{"formula": "HCOOH(ads) → HCOO(ads) + H(ads) on Mo(110) at an O precoverage of 6.2 nm⁻²", "case": "1.12 nm² surface supercell", "xc": "harmonic transition-state theory on r²SCAN+rVV10//rev-vdW-DF2", "remark": "the same calculation in rev-vdW-DF2 missed its lab check on clean surfaces' barriers; the barrier may be too high, as the path starts above the reactants' lowest state", "decadic logarithm of the forward rate coefficient in s⁻¹ at 200 °C": 8.5, "decadic logarithm of the forward rate coefficient in s⁻¹ at 300 °C": 9.5, "decadic logarithm of the forward rate coefficient in s⁻¹ at 400 °C": 10.3}
{"formula": "MoN (molybdenum mononitride)", "sg": "Pnma", "case": "migration of the Br interstitial, stable configuration: substitutional Br on the N sublattice plus the ejected N atom", "xc": "RPBE on rescaled r²SCAN geometries", "remark": "not checked against measurements; the small cell strains the interstitial, raising its energy; the small cell strains the saddle, raising its energy; the barrier along one axis is at rougher settings; one hop wasn't confirmed by a DFT saddle, so a barrier may be higher; a lower path may have been missed", "[010] migration barrier ΔE_mig without zero-point vibrational energy (ZPVE) [eV]": 4.49, "activation energy for migration parallel to [010] including r2SCAN zero-point energy [eV]": 4.48}
{"formula": "V_O in amorphous Ga-Sn-Zn-O (Ga:Sn:Zn = 1:2:4 at. ratio)", "case": "E_F at the CBM, referenced to ½O₂", "xc": "HSE06", "remark": "a learned potential made the glass; not checked against measurements; some of its traps are shallow in r2SCAN, and may ionise in a larger cell", "standard deviation of the formation energy over sites, charge state 0 [eV]": 0.64}
{"formula": "cubic indium monophosphide", "sg": "F4̄3m", "case": "substitutional Na impurity at the In site (NaIn), μ_tot(q = -1) = 1 μB, μ_tot(q = -2) = 0 μB", "xc": "DD-r²SCAN", "remark": "from an extrapolated curve; such values missed their lab check", "reorganisation energy λ for q = -1, starting at the q = -2 equilibrium geometry [eV]": 0.24, "S (q = -1, from the q = -2 geometry)": 18}